Simulation summary

- 4H-SiC (space group P6₃mc) with 0.781% of the C atoms replaced by Bi (3.8×10²⁰ cm⁻³), neutral dopants periodically arranged on hexagonal sites (4 Si neighbors, symmetry 3m), undoped lattice constants from r2SCAN, SOC omitted: LAK on r²SCAN geometries (remark: not checked against measurements; another form is close in energy, and other methods may prefer it; its carriers are neither clearly free nor bound) theoretical mean energy of the minority-spin Bi p level in the gap (above the valence band edge) 0.39 eV, theoretical bottom of the minority-spin Bi p level in the gap (above the valence band edge) 0.15 eV, theoretical top of the minority-spin Bi p level in the gap (above the valence band edge) 0.69 eV, filling of the minority-spin Bi p level in the gap 100 %, share on Bi of the minority-spin Bi p level in the gap 28 %